PBEsol run on ordered In0.2Ga0.8P0.2As0.8 (R3m), pressurized to 6 GPa finished: calculated smallest direct gap = 0.409 eV
r²SCAN+D3(BJ) run on ZrSe3 (Cmcm), under biaxial strain of -1% in the (010) plane finished: energy relative to the unstrained cell = 2.089 meV/atom, mean in-plane stress, positive in tension = -1.348 GPa
HSE06 run on Na3InCl6 (R3), pressurized to 3 GPa finished: change in volume = -9.723 %
OFR2 run on ordered Sn0.5Si0.5O2 (P4_122) finished: formation energy = -1.90 eV per atom
r2SCAN run on LiZrCu4 (F-43m) finished: volume = 13.8 Å³ per atom
LDA run on ZrNbGe2 (P-6m2), pressurized to 5 GPa finished: volume = 17.9 Å³ per atom
r2SCAN run on Ti4AgAl5 (P4/mmm), +2.4% uniaxial strain along [001] finished: mean transverse strain = -0.775 %
r2SCAN run on RbCuWO4 (I-4), under biaxial strain of -3% in the (001) plane finished: volume = 18.1 Å³ per atom
r2SCAN run on LaBiS (P4/nmm), under biaxial strain of -2.4% in the (001) plane (remark: doubtful: the k-mesh, or the interpolation on it, may be too coarse) finished: density of states within about 0.2 eV of the Fermi level = 0.089 states/eV per atom
PBEsol run on SrHOCl (P6_3mc) finished: volume = 18.1 Å³ per atom
r2SCAN run on InGa6N4As3 (R3m), -1% biaxial strain in the (0001) plane finished: volume = 16.3 Å³ per atom
PBEsol run on SbO2 (C2/c), constrained to the BiO2 lattice (remark: without LO-TO splitting) finished: highest zone-center phonon = 667 cm⁻¹